NiSi2 [Fm-3m, no. 225], cobalt atom occupying a silicon lattice site by RPBE on r²SCAN geometries (remark: not checked against measurements) => solution energy (against bulk Co and bulk Si) 0.01 eV
Ti2AlC [P63/mmc, no. 194], nickel atom occupying a carbon lattice site by DFT-r2SCAN (remark: not checked against measurements) => solution energy (against bulk Ni and diamond) 3.33 eV
Ru2Al3 [I4/mmm], B trapped at a vacancy of Al, the lowest of the inequivalent Al sites, B next to 4 Ru and 1 Al, including the vacancy's formation, B taken from B2H6 with release of H2, removed Al referred to the pure element by r²SCAN+rVV10 on rescaled r²SCAN geometries (remark: not checked against measurements) => solution energy (without zero-point energy) 1.41 eV, solution energy (with zero-point energy from r2SCAN) 1.06 eV
W2C [P-31m, no. 162], Cl bound to the W vacancy, Cl next to 3 W and 5 C, host C displaced off the lattice sites, including the vacancy's formation, Cl taken from HCl with release of H2, removed W referred to the pure element by RPBE on rescaled r²SCAN geometries (remark: not checked against measurements) => solution energy (without zero-point energy) 4.31 eV, solution energy (with zero-point energy from r2SCAN) 4.33 eV
an extra Ir atom in amorphous GeO2, charge +3, Fermi level at mid-gap, mean over cells' lowest sites by DFT-r2SCAN (remark: not checked against measurements; a learned potential made the glass) => solution energy (against bulk Ir) 5.03 eV, solution energy (against a free Ir atom) -2.07 eV
TaN [P-62m], Na on Ta's site, the lowest of the inequivalent sites by DFT-r2SCAN (remark: not checked against measurements; may not be converged with the cell's size) => solution energy (against bulk Na and bulk Ta) 1.93 eV
ZrN [Fm-3m, no. 225], iridium atom occupying a zirconium lattice site, rich limits set by the pure elements or spontaneous vacancies, ignoring other compounds by DFT-r2SCAN (remark: not checked against measurements) => solution energy (Zr-rich, Ir from bulk Ir) 5.00 eV, solution energy (N-rich, Ir from bulk Ir) 2.79 eV
amorphous-phase MgSiO3, one triplet O2 molecule, at one cell's lowest site, centred 2.33 Å from the nearest atom of the undisturbed glass, closest contact O to O 2.63 Å by r²SCAN on r²SCAN+rVV10 geometries (remark: not checked against measurements; a learned potential made the glass; the search can miss sites where the gas takes an electron or reacts) => solution energy (from the free gas, negative if bound) 0.40 eV
interstitial In in amorphous Y2O3, charge +3, Fermi level at mid-gap, mean over cells' lowest sites by HSE06 on r²SCAN geometries (remark: not checked against measurements; a learned potential made the glass) => solution energy (against a free In atom) -2.41 eV
amorphous-phase Na2Si2O5, one H2O molecule, at one cell's lowest site, centred 1.42 Å from the nearest atom of the undisturbed glass, closest contact H to O 1.56 Å by rev-vdW-DF2 on r²SCAN+rVV10 geometries (remark: not checked against measurements; a learned potential made the glass; bonds of the glass change; for the intact gas, which may also react with the glass) => solution energy (from the free gas, negative if bound) -1.18 eV
interstitial Ir in amorphous MgAl2O4, charge -1, Fermi level at mid-gap, mean over cells' lowest sites by PBEsol on r²SCAN geometries (remark: not checked against measurements; a learned potential made the glass) => solution energy (against bulk Ir) 4.91 eV, solution energy (against a free Ir atom) -3.47 eV
W [Pm-3n, no. 223], vacancy-trapped sulfur, the lowest of the inequivalent W sites, S next to 8 W, including the vacancy's formation, S taken from H2S with release of H2 by DFT-r2SCAN (remark: not checked against measurements) => solution energy (without zero-point energy) 2.37 eV, solution energy (with zero-point energy) 2.28 eV
NbAl3 [I4/mmm, no. 139], vanadium atom occupying an aluminum lattice site, the lowest of the inequivalent sites, rich limits set by the pure elements or spontaneous vacancies, ignoring other compounds by PBEsol on r²SCAN geometries (remark: not checked against measurements) => solution energy (Nb-rich, V from bulk V) 0.85 eV, solution energy (Al-rich, V from bulk V) 1.41 eV
RhAl [Pm-3m, no. 221], sulfur interstitial, most stable site, S next to 2 Al and 4 Rh, S taken from H2S with release of H2 by RPBE on rescaled r²SCAN geometries (remark: not checked against measurements; the small cell strains the interstitial, raising its energy) => solution energy (without zero-point energy) 5.46 eV, solution energy (with zero-point energy from r2SCAN) 5.41 eV
added iridium atom in sp²-hybridized amorphous BN, charge +2, Fermi level at mid-gap, mean over cells' lowest sites by HSE06 on r²SCAN geometries (remark: not checked against measurements; the glass is a bond-switching model; the glass settled further in some cells; an electronic state is unsure) => solution energy (against a free Ir atom) -2.77 eV
HfB2 [P6/mmm, no. 191], oxygen interstitial, most stable site, O next to 1 B, O taken from O2 gas by PBEsol on rescaled r²SCAN geometries (remark: not checked against measurements) => solution energy (without zero-point energy) 1.85 eV, solution energy (with zero-point energy from r2SCAN) 1.94 eV
one extra W atom in organosilicate glass (SiCOH) with a 1:1 methyl:Si ratio, charge 0, mean over cells' lowest sites by DFT-r2SCAN (remark: not checked against measurements; the glass is a bond-switching model) => solution energy (against bulk W) 4.83 eV, solution energy (against a free W atom) -3.10 eV
TiSi [Pnma, no. 62], gold interstitial by DFT-r2SCAN (remark: not checked against measurements; it pushes an atom of Si off its site) => solution energy (against bulk Au) 4.38 eV
NbSi2 [P6222, no. 180], zinc atom occupying a niobium lattice site by RPBE on r²SCAN geometries (remark: not checked against measurements) => solution energy (against bulk Zn and bulk Nb) 3.61 eV
TiSi2 [Cmcm, no. 63], iridium atom occupying a titanium lattice site, rich limits set by the pure elements or spontaneous vacancies, ignoring other compounds by DFT-r2SCAN (remark: not checked against measurements) => solution energy (Ti-rich, Ir from bulk Ir) 2.20 eV, solution energy (Si-rich, Ir from bulk Ir) 0.79 eV
interstitial Mg in amorphous TaC, relaxed from the largest voids, mean over sites by DFT-r2SCAN (remark: not checked against measurements; a learned potential made the glass; an estimate, as the glass settled further at some sites; the glass settled further at some sites) => solution energy (against bulk Mg) -0.51 eV
interstitial Re in amorphous Ni60Nb40, relaxed from the largest voids, mean over sites by PBEsol on r²SCAN geometries (remark: not checked against measurements; a learned potential made the glass) => solution energy (against bulk Re) 0.58 eV, solution energy at the easiest hop's saddle (against bulk Re) 2.24 eV
single added Ni atom in borophosphosilicate glass of composition B:P:Si = 3:2:14, charge +1, Fermi level at mid-gap, mean over cells' lowest sites by PBEsol on r²SCAN geometries (remark: not checked against measurements; the glass is a bond-switching model) => solution energy (against bulk Ni) 2.27 eV, solution energy (against a free Ni atom) -3.19 eV
Ta [P42/mnm, no. 136], vacancy-trapped boron, the lowest of the inequivalent Ta sites, B next to 10 Ta, including the vacancy's formation, B taken from α-rhombohedral B by DFT-r2SCAN (remark: not checked against measurements) => solution energy (without zero-point energy) 0.98 eV
single Y impurity atom in H-free SiOC glass with 9% C, charge +1, Fermi level at mid-gap, mean over cells' lowest sites by PBEsol on r²SCAN geometries (remark: not checked against measurements; the glass is a bond-switching model) => solution energy (against bulk Y) -1.47 eV, solution energy (against a free Y atom) -6.08 eV
interstitial Ni in amorphous Nb2O5, charge +3, Fermi level at mid-gap, mean over cells' lowest sites by r²SCAN+rVV10 on r²SCAN geometries (remark: not checked against measurements; a learned potential made the glass) => solution energy (against bulk Ni) -1.07 eV, solution energy (against a free Ni atom) -5.91 eV
NbB2 [P6/mmm, no. 191], F bound to the Nb vacancy, F next to 1 B, host B displaced off the lattice sites, including the vacancy's formation, F taken from HF with release of H2, removed Nb referred to the pure element by r²SCAN+rVV10 on rescaled r²SCAN geometries (remark: not checked against measurements; the real crystal is probably full of vacancies, unlike this ideal one) => solution energy (without zero-point energy) 4.07 eV, solution energy (with zero-point energy from r2SCAN) 4.05 eV
TaB2 [P6/mmm], interstitial Ti by DFT-r2SCAN (remark: not checked against measurements; the ideal crystal is unstable in this method; it pushes an atom of B off its site) => solution energy (against bulk Ti) 9.26 eV
Nb4N3 [I4/mmm, no. 139], calcium atom occupying a niobium lattice site, the lowest of the inequivalent sites, rich limits set by the pure elements or spontaneous vacancies, ignoring other compounds by RPBE on r²SCAN geometries (remark: not checked against measurements) => solution energy (Nb-rich, Ca from bulk Ca) 0.47 eV, solution energy (N-rich, Ca from bulk Ca) -0.90 eV
OsAl [Pm-3m, no. 221], tungsten atom occupying an osmium lattice site by PBEsol on r²SCAN geometries (remark: not checked against measurements; may not be converged with the cell's size) => solution energy (against bulk W and bulk Os) 1.11 eV
WSi2 [I4/mmm], Y on Si's site by DFT-r2SCAN (remark: not checked against measurements; may not be converged with the cell's size) => solution energy (against bulk Y and bulk Si) 3.57 eV
TiN [Fm-3m, no. 225], potassium atom occupying a titanium lattice site, rich limits set by the pure elements or spontaneous vacancies, ignoring other compounds by optB86b-vdW on r²SCAN geometries (remark: not checked against measurements) => solution energy (Ti-rich, K from bulk K) 5.86 eV, solution energy (N-rich, K from bulk K) 3.34 eV